According to DFT-r2SCAN, an ordered alloy with Ge on 1 of 8 Si sites in elemental silicon in Fd3̄m (neutral Si7Ge cell of symmetry P-43m, in tension along [111], other stresses relaxed) has a length of the most stretched Si–Si bond at 12.5% tensile strain of 2.607 Å, a length of the most stretched Si–Si bond at 15% tensile strain of 2.676 Å, a length of the most stretched Si–Si bond at 17.5% tensile strain of 2.751 Å, a length of the most stretched Si–Si bond at 18.8% tensile strain of 2.794 Å, a length of the most stretched Si–Si bond at 20% tensile strain of 2.830 Å and a length of the most stretched Si–Si bond at 21.2% tensile strain of 2.878 Å.